{"formula": "amorphous mixed oxide of indium, gallium and zinc in the atomic proportions 3:1:1", "case": "In atom (with a share of the trapped electrons; neighbours O at 2.14, 2.14 and 2.17 Å; nearest metal Ga at 2.65 Å; 1.52 Å from the defect) at an O vacancy (charge 0; the missing O was bonded to 1 In and 2 Ga; nearest metals In at 1.5 Å, Ga at 1.6 Å, Ga at 2.4 Å, Zn at 2.7 Å and In at 3.4 Å)", "xc": "r2SCAN ΔSCF", "remark": "not checked against measurements; a learned potential made the glass", "EB(In 3d) − ⟨EB(In 3d, defect-free film)⟩ [eV]": -0.04}
{"formula": "interstitial O near the monoclinic HfO₂(001)/amorphous SiO₂ interface", "case": "0.3 Å into the monoclinic HfO2 from interface 2, bonded to 2 Si at charge +2, bonded to 2 Si at charge -2", "xc": "HSE", "remark": "one site in one model; the defect moves or rebonds away from this site; its depth differs with its charge; this method missed its lab check", "(+2/+1) charge transition level above the VBM of monoclinic HfO₂ [eV]": 1.09, "(+2/+1) trap depth below the conduction band of monoclinic HfO₂ (EC − ET) [eV]": 4.59, "thermodynamic transition level ε(+2/+1) relative to the valence band maximum of amorphous SiO₂ [eV]": 1.70, "(+2/+1) charge transition level below the CBM of amorphous SiO₂ [eV]": 5.77, "(+1/0) charge transition level above the VBM of monoclinic HfO₂ [eV]": 1.47, "(+1/0) trap depth below the conduction band of monoclinic HfO₂ (EC − ET) [eV]": 4.21}